We ran r2SCAN+rVV10 on the reaction C=C + HBr → C(Br)-CH of one molecule with one C=C bond in a-C:H with a hydrogen content of 36 at.% (simulation cell C96H54) (at one 1.35 Å bond picked for a low transition state, with the attacked C bonded to 1 H and 2 C, and the double bond's other C to 1 H and 2 C at angles of 118° and 125° to the bond) (remark: barely checked against measurements; the glass is a bond-switching model; probably about 0.2 eV too low, to judge by coupled cluster on molecules; the highest of 2 saddles) and found that its energy of the activated complex relative to the free gas and the bare glass is 0.34 eV.